Within DFT-PBE, the (100) face of ordered PtGe₀.₅Si₀.₅ (space group Pmn2₁, #31) (7.3 Å film) is found to have a work function of 4.76 eV.